| formula | symmetry | system | method | remark | distance from the Pd atom to its nearest neighbour, N (charge -4) [Å] | displacement of the Pd atom from the lattice site (charge -4) [Å] |
|---|---|---|---|---|---|---|
| Si2CN4 | Aea2, #41 | palladium substituting for carbon (Pd_{C}) | DD-RSH-CAM | this charge state isn't settled | 2.05 | 0.76 |